First-principles data

When Ga2SbTe2Se2 (Cm) is calculated with LDA, the average volume per atom is 27.3 A^3/atom.